DFT results

GaN, nitrogen self-interstitial (Nᵢ), charge +1, spin 1, about Cs symmetry, nucleus: N with 4 Ga at 1.90 to 1.96 Å, 2.85 Å from the atom with the most spin, mean of 2 alike
functional: DD-PBE0 on HSE06 geometries
¹⁴N isotropic hyperfine coupling constant: 3.37 MHz
b(¹⁴N) in A∥ = a + 2b: 0.87 MHz
net unpaired spin inside the atomic Voronoi polyhedron: 0.030 electrons

beta-Si3N4 [P63/m], O on N's site next to interstitial O, charge 0, spin 1/2, on the N site with 3 Si at a mean 1.73 Å, about Cs symmetry, nucleus: N with 3 Si at 1.74 Å, 2.63 Å from the atom with the most spin
functional: DD-PBE0 on HSE06 geometries
¹⁴N isotropic hyperfine coupling constant: 0.38 MHz
b(¹⁴N) in A∥ = a + 2b: 0.94 MHz
¹⁴N quadrupole coupling constant e²qQ/h: -2.66 MHz
net unpaired spin inside the atomic Voronoi polyhedron: 0.012 electrons